DFT results

| Compound | Symmetry | System | Theory | Substitution energy [eV] |
|---|---|---|---|---|
| cadmium iodide | P-3m1 | substitutional Cl impurity at the I site (Cl_I) (site 2 of 5), 1 in 30 | PET-OMat-S+D3(BJ) (machine-learned potential) | -0.62 |